r²SCAN predicts that YbSi (Cmcm, No. 63) (+1.6% uniaxial deformation along [100], cell otherwise fixed) (remark: 4f levels left out) has a calculated band gap of 0.00 eV.
HSE06 predicts that PbSnS2 (Fd-3m) (remark: doubtful: the step to a band edge, which was taken from another method's bands, may not hold here) has a calculated band gap of 0.00 eV. As measured, PbSnS2 (Pnma) has an optical gap of 1.05 eV.
rVV10 predicts that ScGaO3 (Cm, No. 8) (-2.4% isotropic strain within the (010) plane) has a calculated band gap of 2.91 eV.
PBE gives Hf3Si3N8 (P-6, No. 174) (remark: doubtful) a calculated band gap of 2.19 eV.
LDA predicts that Ti3SiO8 (C2, No. 5) has a calculated band gap of 3.32 eV.
HSE06 predicts that ZrS2 (I-42d, No. 122) has a calculated band gap of 2.84 eV. In the lab, ZrS2 (phase not stated) shows a band gap of 1.68 eV (single crystal, 298 K, indirect, E perpendicular to c, optical transmission).
PBEsol gives NbMnB2 (Amm2, No. 38) (treated as non-magnetic) a calculated band gap of 0.00 eV.
HSE06@PBE predicts that Pb2SbTaO6 (Pmm2, No. 25) has a calculated band gap of 1.41 eV.
PBE gives ordered Ga0.5Al0.5Sb (P3m1, No. 156) a calculated band gap of 0.20 eV.
LDA predicts that CuAsO (Pnma) has a calculated band gap of 0.00 eV.
PBE gives ordered Sn0.3Si0.7 (R3m, No. 160) a calculated band gap of 0.00 eV.
WC predicts that BaSrRu2O6 (P4/mmm, No. 123) (-4.5% isotropic strain within the (001) plane) has a calculated band gap of 0.00 eV.